Computed values

Compound & Symmetry & Case & Theory & Remark & Result \\
\hline
Ga$_{2}$Al$_{2}$B$_{3}$As$_{7}$ & R3m & using the Ga$_{2}$Al$_{2}$B$_{3}$P$_{7}$ cell parameters & GGA-PBEsol & - & DOS within ~0.4 eV of E$_{F}$ 0.065 states/eV per atom \\
C$_{3}$H$_{3}$N$_{7}$S$_{3}$ & P-1 & - & r²SCAN+rVV10 & doubtful & hole effective mass m$_{h}$* harmonically averaged over directions 4.339 mₑ \\